Compound, Space group, System, Functional, Result, expt.
Tl2MnI4, Cmmm, -, r2SCAN+U+rVV10, ρ 5.20 g/cm³; formation energy with respect to competing phases 76 meV/atom, -
Fe2RhPt, I4/mmm, -, r2SCAN meta-GGA, ρ 12.45 g/cm³; formation energy with respect to competing phases 54 meV/atom; atomization energy per atom 5.35 eV/atom; DOS at EF 0.75 per eV per atom, -
Ni5Ga3, Pbam, spin polarisation off, r2SCAN meta-GGA, ρ 9.08 g/cm³; atomization energy per atom 4.33 eV/atom; DOS at EF 0.528 per eV per atom, -
Ir2P3H9, R32, -, r2SCAN meta-GGA, ρ 5.12 g/cm³; formation energy with respect to competing phases 123 meV/atom; atomization energy per atom 3.39 eV/atom, -
KCuAs, P63/mmc, -, r2SCAN meta-GGA, ρ 3.99 g/cm³; formation energy with respect to competing phases 83 meV/atom; atomization energy per atom 2.85 eV/atom; DOS at EF 0.68 per eV per atom, -
Ni3InC, Pm-3m, -, r2SCAN meta-GGA, ρ 8.90 g/cm³; atomization energy per atom 4.84 eV/atom; DOS at EF 0.42 per eV per atom, -
CoFeO2, C2/m, -, PBE+U, ρ 5.89 g/cm³, -
ThSbSe2, P-3m1, -, r2SCAN+rVV10, ρ 6.21 g/cm³; formation energy with respect to competing phases 137 meV/atom; atomization energy per atom 5.03 eV/atom, -
scandium(III) oxide, Fddd, spin polarisation off, r2SCAN+U, ρ 3.61 g/cm³, "Sc2O3 (Ia-3): density = 3.864 g/cm³ (powder, given as specific gravity)"
Sm2Rh2CdH2, P4/mbm, -, r2SCAN meta-GGA, ρ 8.88 g/cm³; DOS at EF 0.446 per eV per atom, -
cadmium aluminum sulfide, R3m, -, DFT (PBE), ρ 3.48 g/cm³; formation energy with respect to competing phases 99 meV/atom; atomization energy per atom 3.72 eV/atom, "CdAl2S4 (thiogallate, I-4): density = 3.06 g/cm³"
Cs2AgAuF8, Fmmm, -, r2SCAN meta-GGA, ρ 4.73 g/cm³; formation energy with respect to competing phases 16 meV/atom; atomization energy per atom 3.15 eV/atom, -
NaAs, P212121, -, r2SCAN meta-GGA, ρ 3.37 g/cm³; formation energy with respect to competing phases -23 meV/atom; atomization energy per atom 2.49 eV/atom, -
Ce2CoNi3, R-3m, -, DFT (PBE), ρ 9.31 g/cm³; formation energy with respect to competing phases 2 meV/atom; atomization energy per atom 5.01 eV/atom; DOS at EF 1.64 per eV per atom, -
K3CrMn2P3, C2/m, -, r2SCAN meta-GGA, ρ 3.02 g/cm³; formation energy with respect to competing phases 20 meV/atom; atomization energy per atom 3.12 eV/atom; DOS at EF 0.28 per eV per atom, -
Zr5Sn3Sb, Cmcm, -, r2SCAN meta-GGA, ρ 7.76 g/cm³; formation energy with respect to competing phases -7 meV/atom; atomization energy per atom 5.24 eV/atom; DOS at EF 0.39 per eV per atom, -
LaOsGe, P4/nmm, -, DFT (PBE), ρ 9.90 g/cm³; formation energy with respect to competing phases 92 meV/atom; atomization energy per atom 5.93 eV/atom; DOS at EF 0.84 per eV per atom, -
CsFe2F7, P4/mbm, -, r2SCAN+U, ρ 4.03 g/cm³; formation energy with respect to competing phases 3 meV/atom, -
Rb2NaPbF6, Fm-3m, -, r2SCAN meta-GGA, ρ 4.82 g/cm³; formation energy with respect to competing phases 37 meV/atom; atomization energy per atom 3.77 eV/atom, -
vacancy-ordered double perovskite caesium hexachloroplumbate(IV), -, -, r2SCAN+U, ρ 3.86 g/cm³; formation energy with respect to competing phases -69 meV/atom, -
NaLi4F5, C2/m, -, r2SCAN meta-GGA, ρ 2.73 g/cm³; formation energy with respect to competing phases 33 meV/atom; atomization energy per atom 4.27 eV/atom, -
potassium lanthanum sulfide, R-3m, -, r2SCAN+rVV10, ρ 3.51 g/cm³; atomization energy per atom 5.03 eV/atom, -
V4Se4S5I4, P4/nmm, -, r2SCAN+rVV10, ρ 4.12 g/cm³; formation energy with respect to competing phases 11 meV/atom; atomization energy per atom 3.76 eV/atom, -
Sr2Mn2BiAs3, Pmmn, -, r2SCAN meta-GGA, ρ 5.96 g/cm³; formation energy with respect to competing phases 19 meV/atom; atomization energy per atom 3.50 eV/atom, -
La4Mg2RuSi3, Immm, no spin, r2SCAN meta-GGA, ρ 5.20 g/cm³; atomization energy per atom 4.49 eV/atom; DOS at EF 0.46 per eV per atom, -
TaCoB2, Pnma, -, r2SCAN meta-GGA, ρ 11.54 g/cm³; atomization energy per atom 6.90 eV/atom; DOS at EF 0.31 per eV per atom, -
SrCuScTe3, Cmcm, -, r2SCAN+rVV10, ρ 5.83 g/cm³; formation energy with respect to competing phases -10 meV/atom; atomization energy per atom 4.27 eV/atom, -
RbMgZrF7, P21/m, -, r2SCAN meta-GGA, ρ 4.27 g/cm³; atomization energy per atom 5.21 eV/atom, -
YMn2As2, P-3m1, -, r2SCAN meta-GGA, ρ 5.73 g/cm³; formation energy with respect to competing phases 2 meV/atom; atomization energy per atom 4.21 eV/atom; DOS at EF 0.42 per eV per atom, -
Ca2Ir2Si, Immm, -, r2SCAN meta-GGA, ρ 8.26 g/cm³; formation energy with respect to competing phases 63 meV/atom; atomization energy per atom 5.36 eV/atom; DOS at EF 0.50 per eV per atom, -
In2BiPo2, P-3m1, -, r2SCAN+rVV10, ρ 7.45 g/cm³; formation energy with respect to competing phases 20 meV/atom; atomization energy per atom 2.76 eV/atom; DOS at EF 0.01 per eV per atom, -
NaLa2PS2, P63/mmc, -, r2SCAN meta-GGA, ρ 4.07 g/cm³; formation energy with respect to competing phases 25 meV/atom; atomization energy per atom 5.04 eV/atom, -